DFT results

Within r²SCAN, the (010) facet of Cu2 S3 Sn1 (space group Imm2) (17.1 Å film) is found to have a surface energy of 0.36 J/m2.
The (311) facet of Cu3Au-type NbIr₃ (4.7 Å film) was studied in r²SCAN, where its surface energy equals 3.18 J/m2.
Within GGA-PBEsol, the (101̄0) facet of Cu3 Ni6 Sb1 Sn2 (space group P3̄m1) (10.8 Å film) is found to have a surface energy of 1.55 J/m2.
The (110) facet of Nb1 Pd3 Zr4 (space group P4/mmm) (9.6 Å film) was studied in r²SCAN+D3(BJ), where its surface energy equals 2.01 J/m2.
Within HSE, the (001) surface of Hf2ZnC (space group Cmcm) (8.9 Å film) (remark: doubtful: it includes the strain energy of another functional's geometry) is found to have a surface energy of 1.83 J/m2.
Within HSE, the (110) surface of VAlO3 (space group P21/m) (10.4 Å film) (remark: not the ground state) is found to have a surface energy of 1.09 J/m2.
Within HSE, the (110) facet of Au1 Cu1 Ni2 (space group P4mm) (3.8 Å film) (remark: doubtful: it includes the strain energy of another functional's geometry) is found to have a surface energy of 1.05 J/m2.
The (110) facet of Heusler VCo₂Ga (8.0 Å film) was studied in GGA-PBEsol, where its surface energy equals 2.24 J/m2.
Within mBEEF, the (100) facet of Mg1 Pd4 Pt1 (space group Cmmm) (5.9 Å film) (remark: doubtful: it includes the strain energy of another functional's geometry) is found to have a surface energy of 1.60 J/m2.
Within HSE, the (001) surface of Nb5GaSn2 (space group C2/c) (11.5 Å film) (remark: doubtful: it includes the strain energy of another functional's geometry) is found to have a surface energy of 1.96 J/m2.
The (100) facet of C1 Ca1 N1 Ni1 (space group P4/nmm) (6.8 Å film) was studied in MACE-MPA-0 (machine-learned potential), where its surface energy equals 1.08 J/m2.
The (110) facet of Al1 Au2 Sc1 (space group Fm3̄m) (6.9 Å film) was studied in MS-B86bl (remark: doubtful: it includes the strain energy of another functional's geometry), where its surface energy equals 1.14 J/m2.